Computed values

α-Sc / RPBE / change in relaxed volume from rev-vdW-DF2's 6.9 %
anatase-phase TiO2 with 2 In substituted for Ti and 1 O atom removed in a cell of 12 formula units, most stable configuration found, fully relaxed cell, P1 symmetry / r²SCAN+rVV10 (remark: not checked against measurements) / mean bond length of Ti 1.922 Å / effective coordination number of Ti 5.4 / mean bond length of In 2.131 Å / effective coordination number of In 5.8
NbSi2 (P6222), free-standing 0.48 nm diameter [2-1-10] nanowire, 6 atoms per repeat, as Nb2Si4 / PBEsol on rescaled r²SCAN geometries (remark: partly reconstructed from the ideal cut) / density of states at the Fermi level (broadened, with the Fermi level inside its gap) 0.131 states/(eV atom)
hydroxylated m-HfO2(-111) with terminal and bridging OH coverages of 2.3 and 2.3 nm⁻², Br atom (in Br2HHfO; bonded to Hf, and to Hf of the surface; one of 2 alike) of the adsorbed product of the step O-HfBr3* + H2O → O-HfBr2(OH)* + HBr (earlier: HfBr4 binds at O-H and loses Br as HBr), surface concentration Γ = 0.76 nm⁻² / r²SCAN+rVV10 (remark: the product may have lower forms) / bond length Br-Hf 2.74 Å / bond length Br-Hf (to the surface) 2.95 Å / height above the adsorbate-free surface's top heavy atom 1.1 Å
β-Si3N4(0001) with 6.0 OH and 6.0 NH per nm², bis(ethylcyclopentadienyl)ruthenium adsorbed on a full inhibitor layer of (dimethylamino)trimethylsilane (bound by SiMe3(NMe2) + H* → SiC3H9* + C2H7N; 2.0 per nm²), 1.50 nm² cell / transition-state theory on optB88-vdW//r²SCAN+rVV10 (remark: not checked against measurements; the slab has a lower form; with estimated vibrations) / log10 of the rate constant of molecular desorption in s⁻¹ (150 °C) 9.4 / log10 of the rate constant of molecular desorption in s⁻¹ (250 °C) 11.1 / log10 of the rate constant of molecular desorption in s⁻¹ (350 °C) 12.3
Si(100)-(2×1) surface with every surface dimer terminated by one H per atom, etch step H(g) → H (on the site's own Si), with the surface's Ge-Si (the named bond) parted (the first reaction of H• near the Si-Ge back bond of (*Ge)(*Si)(*SiH)SiH; Ge in place of one of the site's Si neighbours), 1.18 nm² slab cell / HSE06-D3(BJ)//r²SCAN+rVV10 with a CCSD(T) cluster correction (remark: not checked against measurements) / reaction energy (from the separated reactants to the product) -1.04 eV
amorphous InGaZnO4 (cooled at 270 K/ps), O atom (neighbours Ga at 1.78 Å (which has 4 O), Zn at 1.93 Å (5 O), In at 2.16 Å (5 O); 2.53 Å from the defect) at interstitial H (charge -1; as H on metal; nearest metals Zn at 1.7 Å, In at 1.8 Å, Ga at 3.0 Å, Zn at 3.0 Å and Ga at 3.5 Å) / HSE06 on r²SCAN geometries (remark: such values missed their lab check; a learned potential made the glass; usually not the lowest form at this charge) / quadrupole coupling C_Q of ¹⁷O 5.62 MHz / field-gradient asymmetry η 0.60
Sn segregated to the coincidence interface between Cu(111) and Al-terminated wurtzite AlN(0001), area per solute 0.72 nm², supercell with 13:9 surface cells, rotation angle 13.9°, in-plane strains in AlN of -2.2% and -2.2% / GGA-PBEsol (remark: the same calculation in r2SCAN missed its lab check; an idealized interface, with no sites tried inside the AlN; the conductor would break within itself first) / Rice-Wang change in the work of separation per solute atom (negative if embrittling) (solute on the Cu fracture surface) -1.14 eV
intermediate state in Si-O bond cleavage by H2PO4⁻(aq) in SiO2 represented by the cluster Si(OSiH3)3-OH, 3 further explicit waters, etchant at 1 mol/L, associative path; at this point: adduct / B3LYP-D4/C-PCM / Si-O distance (bond to the leaving group) 1.700 Å
amorphous SiO2 with an OH coverage of 4.1 nm⁻², etch step (*O)SiF3 + HF(g) → *OH + SiF4(g) (HF breaking the last Si-O back bond; once the site has reacted with 2 HF), four-coordinate silicon site, initial bond distances 1.56, 1.57 and 1.57 Å to fluorine and 1.60 Å to oxygen, 1.45 nm² cell / HSE06-D3(BJ)//r²SCAN+rVV10 (remark: not checked against measurements; a better way to the gas may need less; one patch of a glass that a learned potential made; one site of one small amorphous model; the surface is metastable, as it has a lower form) / desorption energy of the gaseous product 0.37 eV
bare molybdenum(110), reaction CF3C2H4SH → C3H4F3S* + H* (by C-H scission), 1.12 nm² surface unit cell, gas-phase pressure of 10 Pa / transition-state theory on rev-vdW-DF2//r²SCAN+rVV10 (remark: this method missed its lab check on sticking probabilities; assumes that the H is carried off; with estimated vibrations) / log10 of the net rate per site in s⁻¹, ignoring competing reactions (150 °C) 4.3 / log10 of the net rate per site in s⁻¹, ignoring competing reactions (250 °C) 4.3 / log10 of the net rate per site in s⁻¹, ignoring competing reactions (350 °C) 4.3 / log10 of the net rate per site in s⁻¹, ignoring competing reactions (450 °C) 4.2
monoclinic ZrO2, tellurium-on-oxygen substitution (TeO), O site surrounded by 4 Zr atoms averaging 2.21 Å away, m_tot(q = +5) = 1 μB, m_tot(q = +4) = 0 μB, q = +4 not in its ground-state configuration / r2SCAN meta-GGA (remark: it has rearranged away from the named sites; one charge is never the lowest (negative U); an unsure charge correction; the host also self-traps holes; such barriers missed their lab check, and real ones can be far lower) / classical capture barrier from the configuration-coordinate curves (hole capture at charge +4) 0.00 eV / Marcus capture barrier (hole capture at charge +4) 0.00 eV
Hf-substituted wurtzite Zn0.67Mg0.33O (cation-site fraction 4.17%) with compensating cation vacancies (cation-site fraction 4.17%), 0 GPa, Zn28Mg16Hf2O48 quasirandom supercell, single configuration / DFT-LDA (remark: not checked against measurements) / electromechanical coupling kt² 19.9 %
single V atom on freestanding InSe monolayer with one Se vacancy in the top Se layer, adatom arriving from the upper side, at its relaxed position / r²SCAN+rVV10 (remark: this method missed its lab check) / height above the sheet's mid-plane 2.92 Å
gas-phase dissociation Rh(MeCp)(CO)2 → Rh(MeCp)(CO) + CO / PBE0-D3(BJ)//ωB97X-D3(BJ) (remark: not checked against measurements; a ground state's spin is unsure) / bond dissociation energy at 0 K 2.40 eV
Ge(111), with one Cl on each top Ge atom, etch step (*Ge)GeCl3 → *GeCl + GeCl2(g) (GeCl2 leaving; once the site has reacted with 2 HCl), 1.25 nm² cell / HSE06-D3(BJ)//r²SCAN+rVV10 with a CCSD(T) cluster correction (remark: r2SCAN+rVV10 missed its lab check on desorption; includes the strain of a crowded layer) / reaction energy (to the separated products) -0.04 eV / desorption energy of the gaseous product 0.40 eV